OH-terminated amorphous SiO<sub>2</sub> (4.1 OH nm⁻²), reaction [C2H3O2]* + Zr(NMe2)4 → NMe2* + [C2H3O2]Zr(NMe2)3 (Zr(NMe2)4 = tetrakis(dimethylamido)zirconium) at a full inhibitor layer of acetic acid (bound by AcOH + OH* → C2H3O2* + H2O; 3.4 per nm²), in-plane cell area 1.45 nm², pressure of the gas 10 Pa by transition-state theory on optB88-vdW//r2SCAN+rVV10 (remark: not checked against measurements; from a constrained structure, not a true saddle; one patch of a glass that a learned potential made; the slab has a lower form; with estimated vibrations) => log10 of the net rate per site in s⁻¹ at 150 °C, ignoring competing reactions 4.2, log10 of the net rate per site in s⁻¹ at 250 °C, ignoring competing reactions 3.3, log10 of the net rate per site in s⁻¹ at 350 °C, ignoring competing reactions 2.0